{"compound": "Co2AlSi2", "space_group": "P-3m1", "system": "Sb at the Co position (Sb_Co), 1 of 12 replaced", "method": "SevenNet-0 (machine-learned potential)", "substitutional energy [eV]": 3.45}
{"compound": "IrO2", "space_group": "Pa-3", "system": "P substituting for O, 1 in 16", "method": "HSE06", "substitutional energy [eV]": 1.05}
{"compound": "GeBi4Te7", "space_group": "P-3m1", "system": "Se at the Te position (Se_Te) (site 3 of 4), 1 of 21 replaced", "method": "rVV10", "substitutional energy [eV]": -0.16}
{"compound": "TaTi3C4", "space_group": "Cmmm", "system": "Mn at the Ti position (Mn_Ti) (site 1 of 2), 1 of 12 replaced", "method": "SevenNet-0 (machine-learned potential)", "substitutional energy [eV]": 2.85}
{"compound": "Sr4Zn2AlSi5", "space_group": "P-6m2", "system": "Ga at the Zn position (Ga_Zn), 1 of 6 replaced", "method": "OFR2", "remark": "doubtful: it includes the strain energy of another functional's geometry", "substitutional energy [eV]": -0.35}
{"compound": "Ba2Zn2AsSbF2", "space_group": "P4mm", "system": "Ga at the Zn position (Ga_Zn), 1 of 8 replaced", "method": "HSE06", "remark": "doubtful: it includes the strain energy of another functional's geometry", "substitutional energy [eV]": 0.59}
{"compound": "ordered BaMg0.5Zn1.5Si2", "space_group": "P-4m2", "system": "Ga at the Zn position (Ga_Zn) (4-fold site), 1 of 12 replaced", "method": "PBEsol", "substitutional energy [eV]": -0.23}
{"compound": "LaIrAl2", "space_group": "R3m", "system": "Ni at the Ir position (Ni_Ir), 1 of 16 replaced", "method": "PET-OMat-S (machine-learned potential)", "substitutional energy [eV]": 0.98}
{"compound": "In2Ga5P3Sb4", "space_group": "Cm", "system": "Te at the P position (Te_P) (next to 4 In), 1 of 9 replaced", "method": "optB88-vdW", "remark": "doubtful: it includes the strain energy of another functional's geometry", "substitutional energy [eV]": 0.32}
{"compound": "CaPtZnAl2", "space_group": "I4mm", "system": "Mg at the Zn position (Mg_Zn), 1 of 9 replaced", "method": "PBEsol", "substitutional energy [eV]": 0.73}
{"compound": "SrYIr4", "space_group": "F-43m", "system": "Na substituting for Sr, 1 in 4", "method": "HSE06", "substitutional energy [eV]": 0.57}
{"compound": "Ca2PdNi3As4", "space_group": "P-4m2", "system": "Au at the Pd position (Au_Pd), 1 of 4 replaced", "method": "HSE06", "substitutional energy [eV]": 0.94}